formula & space group & system & functional & remark & surface formation energy [J/m²] \\
\hline
Mn$_{3}$Pt & P6$_{3}$/mmc, no. 194 & (10$\bar{1}$1)-oriented surface & r2SCAN & - & 1.76 \\
Fe$_{3}$Ag$_{3}$Zn$_{2}$ & P4/mmm, no. 123 & (001)-oriented surface & r2SCAN & - & 1.08 \\
NdWN$_{3}$ & Pna2$_{1}$, no. 33 & (001)-oriented surface & r2SCAN & may be polar & 1.76 \\
V$_{2}$Rh$_{2}$Ge$_{9}$ & Imm2, no. 44 & (010)-oriented surface & r2SCAN & - & 1.41 \\
CdBe$_{5}$Se$_{6}$ & P$\bar{4}$m2, no. 115 & (201)-oriented surface & r2SCAN & may be polar & 0.58 \\
cristobalite-type boron arsenate & I$\bar{4}$, no. 82 & (112)-oriented surface & r2SCAN & - & 0.78 \\
Na$_{2}$MgMnF$_{6}$ & R3, no. 146 & (10$\bar{1}$4)-oriented surface & r2SCAN+U & - & 0.72 \\
Ba$_{2}$ZnN$_{2}$ & I4/mmm, no. 139 & (110)-oriented surface & r2SCAN & - & 0.42 \\
Fe$_{3}$CoSi$_{4}$ & P3$_{1}$, no. 144 & (11$\bar{2}$0)-oriented surface & r2SCAN & - & 2.13 \\
GeMo$_{2}$O$_{6}$ & P4$_{2}$/mnm, no. 136 & (211)-oriented surface & r2SCAN+rVV10 & - & 1.76 \\
TiAl$_{9}$ & Cmmm, no. 65 & (010)-oriented surface & r2SCAN & - & 1.06 \\
PaTe5 & Cmcm & (041) surface & r2SCAN+rVV10 & - & 0.19 \\
Ba$_{4}$PdSb$_{2}$ & I$\bar{4}$2d, no. 122 & (101)-oriented surface & r2SCAN+rVV10 & may be polar & 0.67 \\
CsTl$_{3}$Sn$_{4}$S$_{6}$ & P$\bar{1}$, no. 2 & (110)-oriented surface & r2SCAN+rVV10 & - & 0.27 \\
tin tungstate (SnWO$_{4}$) & P2$_{1}$3, no. 198 & (100)-oriented surface & r2SCAN & - & 0.31 \\
MoTe3O9 & P31c & (11-20) surface & PBEsol & - & 0.57 \\
ScSbTe$_{3}$ & C2/c, no. 15 & (010)-oriented surface & r2SCAN+rVV10 & - & 0.32 \\
(100)-oriented Cs5KTi2O7 surface & P21, monoclinic & - & r2SCAN & - & 0.35 \\
boron arsenide (BAs) & P6$_{3}$mc, no. 186 & (10$\bar{1}$6)-oriented surface & r2SCAN & - & 1.65 \\
SrGd2O4 & Pnma & (302) surface & r2SCAN & - & 1.13 \\
Mg$_{4}$B$_{6}$O$_{12}$S & I$\bar{4}$3m, no. 217 & (211)-oriented surface & r2SCAN & - & 1.30 \\
Re3B & R-3c & (11-23) surface & r2SCAN & - & 2.57 \\
SrBrF3 & P-6m2 & (10-10) surface & r2SCAN & - & 0.31 \\
CsGeTe$_{2}$ & P2$_{1}$/c, no. 14 & (10$\bar{2}$)-oriented surface & r2SCAN+rVV10 & - & 0.25 \\